Q: What does r2SCAN meta-GGA give for cubic Ti6IrZn (Pm-3, cubic)?
A: The site-projected magnetic moment of Ti is 0.45 Bohr magnetons and the site-projected magnetic moment of Ir is -0.07 Bohr magnetons.

Task: estimate the r2SCAN meta-GGA result for tetragonal CrFeNi6 (P4/mmm, tetragonal).
Answer: site-projected magnetic moment of Cr 2.66 Bohr magnetons and site-projected magnetic moment of Fe 3.21 Bohr magnetons

Task: estimate the r2SCAN meta-GGA result for Cs3Ag2LaF9 (P-3m1).
Answer: site-projected magnetic moment of Ag 0.31 Bohr magnetons

Q: What does r2SCAN meta-GGA give for tetragonal NbV2Pt9 (P4/mmm, tetragonal)?
A: The site-projected magnetic moment of Nb is 0.07 Bohr magnetons and the site-projected magnetic moment of V is 1.86 Bohr magnetons.

Q: What does r²SCAN+U give for cubic Ba2CeNpO6 (Fm-3m, cubic)?
A: The site-projected magnetic moment of Np is 2.56 Bohr magnetons.

Task: estimate the r²SCAN+rVV10 result for orthorhombic Na3ReBr8 (C222, orthorhombic).
Answer: site-projected magnetic moment of Re 1.74 Bohr magnetons

Q: What does r²SCAN+U give for NiCoCrO4 (P4122)?
A: The site-projected magnetic moment of Ni is 1.61 Bohr magnetons, the site-projected magnetic moment of Co is -2.77 Bohr magnetons and the site-projected magnetic moment of Cr is 2.34 Bohr magnetons.

Task: estimate the r2SCAN meta-GGA result for Rb2Y2BiO6 (C2/m).
Answer: site-projected magnetic moment of Bi 0.12 Bohr magnetons

Q: What does r2SCAN meta-GGA give for orthorhombic Mn3Ir (Pmmn, orthorhombic)?
A: The site-projected magnetic moment of Ir is 0.20 Bohr magnetons.

Q: What does r²SCAN+U give for rhombohedral K4NaCe3O8 (R-3m, rhombohedral)?
A: The site-projected magnetic moment of Ce is 0.34 Bohr magnetons.

Task: estimate the r2SCAN meta-GGA result for orthorhombic VPd2Pt5 (Pbam, orthorhombic).
Answer: site-projected magnetic moment of V 1.17 Bohr magnetons and site-projected magnetic moment of Pd -0.08 Bohr magnetons

Task: estimate the r2SCAN meta-GGA result for rhombohedral Y2Fe9Al8 (R-3m, rhombohedral).
Answer: site-projected magnetic moment of Y -0.27 Bohr magnetons

Q: What does r2SCAN meta-GGA give for cubic Mo3Cr (Fm-3m, cubic)?
A: The site-projected magnetic moment of Cr is 1.22 Bohr magnetons.

Task: estimate the r2SCAN meta-GGA result for rhombohedral EuBN2 (R-3c, rhombohedral).
Answer: site-projected magnetic moment of Eu 6.20 Bohr magnetons

Task: estimate the r²SCAN+U result for orthorhombic Tl2VF6 (Immm, orthorhombic).
Answer: site-projected magnetic moment of V 0.79 Bohr magnetons

Q: What does r2SCAN meta-GGA give for hexagonal Sc6MnSb2 (P-62m, hexagonal)?
A: The site-projected magnetic moment of Mn is -3.45 Bohr magnetons.

Task: estimate the r2SCAN meta-GGA result for hexagonal Ta4NbS8 (P6_3/mmc, hexagonal).
Answer: site-projected magnetic moment of Nb 1.02 Bohr magnetons

Q: What does r2SCAN meta-GGA give for orthorhombic Ti4TaCo (Cmmm, orthorhombic)?
A: The site-projected magnetic moment of Ta is 0.20 Bohr magnetons and the site-projected magnetic moment of Co is 1.46 Bohr magnetons.

Q: What does r2SCAN meta-GGA give for monoclinic Sr6IrIn2 (P2_1/c, monoclinic)?
A: The site-projected magnetic moment of Ir is 0.11 Bohr magnetons and the site-projected magnetic moment of In is 0.27 Bohr magnetons.

Task: estimate the r2SCAN meta-GGA result for Nb3Cr2Ru (P4/mmm).
Answer: site-projected magnetic moment of Cr 0.81 Bohr magnetons

Q: What does r2SCAN meta-GGA give for cubic La2Rh6P (Fm-3m, cubic)?
A: The site-projected magnetic moment of Rh is 0.14 Bohr magnetons.

Q: What does r2SCAN meta-GGA give for cubic MgRh2Bi (Fm-3m, cubic)?
A: The site-projected magnetic moment of Rh is 0.43 Bohr magnetons.

Q: What does r²SCAN+U give for Ba2FeRhO6 (Fm-3m)?
A: The site-projected magnetic moment of Fe is 3.92 Bohr magnetons, the site-projected magnetic moment of Rh is 1.00 Bohr magnetons and the site-projected magnetic moment of O is 0.25 Bohr magnetons.

Q: What does r2SCAN meta-GGA give for orthorhombic TiFeNiRh (Pmmm, orthorhombic)?
A: The site-projected magnetic moment of Ti is -0.51 Bohr magnetons, the site-projected magnetic moment of Fe is 2.83 Bohr magnetons, the site-projected magnetic moment of Ni is 0.43 Bohr magnetons and the site-projected magnetic moment of Rh is 0.31 Bohr magnetons.